- BaV2(P2O7)2 (P-1): r2SCAN+U V magnetic moment 1.54 Bohr magnetons
- Ra2AgBr6 (P2_1/c): r2SCAN+rVV10 Ag magnetic moment 0.30 Bohr magnetons